DFT results

Calculations on PtP<sub>2</sub> [#15] with MGGAC yield a hole effective mass m<sub>h</sub>* harmonically averaged over directions of 0.592 m_0.
With r²SCAN, we obtain for Tl<sub>2</sub>AlH<sub>5</sub> [#123] a hole effective mass m<sub>h</sub>* harmonically averaged over directions of 0.399 m_0.